Simulation summary

monoclinic Si (silicon) (space group P21/m, #11), (010)-oriented surface, 7.7-Å-thick slab passivated with hydrogen by DFT-r2SCAN → surface energy relative to the bulk and H2 molecules 0.099 J/m²
orthorhombic ordered Si0.5Ge0.25Sn0.25(010) slab (space group Fmm2, #42), 4.8-Å-thick slab passivated with hydrogen by r2SCAN+SOC (remark: doubtful: it includes the strain energy of another functional's geometry) → surface energy relative to the bulk and H2 molecules 0.298 J/m²
Ge (space group P43212), (100) surface, 14.8 Å film, hydrogen-capped by LAK (remark: doubtful: it includes the strain energy of another functional's geometry) → surface energy relative to the bulk and H2 molecules 0.248 J/m²
Sn3GeSi2 (space group Cm), (010) surface, 4.2 Å film, hydrogen-capped by DFT-HSE06 (remark: doubtful: it includes the strain energy of another functional's geometry) → surface energy relative to the bulk and H2 molecules 0.251 J/m²